Computed values

## MgAg2SiTe4 [I-42m], -1% biaxial strain in the (100) plane
SG4 results
remark: without LO-TO splitting
top zone-centre optical mode: 352 1/cm

## cubic AlScYMg [F-43m, no. 216]
HISS results
density of states N(E) averaged over approximately E_F ± 0.2 eV: 0.427 states/eV per atom
⟨v_F⟩: 5.045 10⁵ m/s
G_VRH: 46.62 GPa
Hill-averaged Young's modulus: 112.4 GPa
elastic tensor component C11: 92.86 GPa
elastic tensor component C12: 48.93 GPa